Sc2Rh4GaGe [P4/mmm, No. 123] / r²SCAN / mean Bader charge (Sc): 1.56 e / mean Bader charge (Rh): -0.87 e / mean Bader charge (Ga): 0.33 e / mean Bader charge (Ge): 0.05 e
Sr3GaN3 [R3m, No. 160] / r²SCAN / mean Bader basin volume (Sr): 19.6 Å³ / mean Bader basin volume (Ga): 15.0 Å³ / mean Bader basin volume (N): 21.8 Å³
Tl3TeO3F3 [R3m, No. 160] / r²SCAN / calculated least direct gap: 3.30 eV / calculated band gap with spin-orbit coupling: 3.14 eV
InPuSn2Br8 [P2/m] / r2SCAN+rVV10 / electron density of states mass: 13 m_e / effective density of conduction states at 300 K: 1.1e+21 per cm³ / distance to the next conduction band of its spin: 0.04 eV / distance to the conduction bottom of the other spin: 1.17 eV / hole mass: 0.80 m_e / hole density of states mass: 0.54 m_e